Computed values

Within r2SCAN+rVV10, Rb3Hg2Cl7 (I4/mmm) is found to have a mean atomic volume of 30.3 Å3/atom.

Within GGA-PBEsol, the aluminum contact to the (110) face of germanium through a spacer of ZnSe 3 planes thick is found to have a log₁₀(midgap DOS) of 13.25 per eV and cm² and a work of separation per unit area of 1.06 J/m2.